Computed values

Rb2BaTa2O7 (I4/mmm) | r2SCAN | binding energy of a hydrogen-like donor 18.1 meV | orbital radius of a hydrogen-like donor 10.0 Å | static permittivity that screens a point charge 40.3
Ti3MoRe2 (Cmmm), oxygen interstitial (O_i) | r2SCAN | binding energy of one added O atom 3.92 eV | volume that one added O atom takes up 6.2 Å³ | change of the cell's net moment with one O atom added 0.00 μB
Mn5Ge (Cmmm) | r2SCAN+rVV10 | density 7.04 g/cm³ | energy above competing phases 19 meV/atom | cohesive energy 3.67 eV/atom | states at Fermi level 0.56 per eV per atom
Y5SbTe4 (I4/m) | r2SCAN+rVV10 | volume 29.1 Å³ per atom
KInTe2 (I4/mcm), neutral indium vacancy (V_In) | r2SCAN+rVV10 | change of the net moment by a vacancy 1 μB
AlB2-type tantalum diboride (P6/mmm), dilute limit of Re doping | r2SCAN | heat of solution of Re 1.32 eV | heat of solution of Re at saturation 1.78 eV | change of volume by one atom of Re 0.3 Å³
LSAO (P2_12_12_1) | a learned potential, harmonic, on a structure that the potential relaxed and DFT didn't | lowest optical phonon at Γ (negative if imaginary) by a learned potential -45 cm⁻¹ | highest phonon at Γ without the LO shift by a learned potential 828 cm⁻¹ | lowest phonon among the waves that double the cell (negative if imaginary) by a learned potential 17 cm⁻¹ | most imaginary phonon (negative, or 0 if there is none) by a learned potential -45 cm⁻¹ | top of the phonon spectrum by a learned potential 842 cm⁻¹
Ag16In8Al8OSe31 (P1) | HSEsol | calculated band gap 1.47 eV
high-temperature germanium diselenide | DD-r2SCANH with spin-orbit coupling | calculated band gap 2.80 eV [lab value: band gap = 2.5 eV (crystalline)]
CaZnGeO4 (Pnma) | r2SCAN+U | shear modulus 45 GPa | Young's modulus 119 GPa
silver(I) phosphate (P-43n) | DD-r2SCANH with spin-orbit coupling | excess of the least direct gap over the band gap by DD-r2SCANH 0.13 eV
Pd2InAl (Fm-3m) | r2SCAN | volume 15.9 Å³ per atom
Hf2Al (111) surface (I4/mcm) | r2SCAN | surface energy 2.08 J/m²
La6Ir3Te (P2_1/m) | r2SCAN+rVV10, for its lowest face | surface energy 0.69 J/m² | work function 2.96 eV
brownmillerite Sr2In2O5 (Ima2) | r2SCAN+rVV10 | shear modulus 46 GPa | Young's modulus 122 GPa
Nb3Zn3N (Fd-3m), neutral nitrogen vacancy (V_N) | r2SCAN | change of the net moment by a vacancy 0.00 μB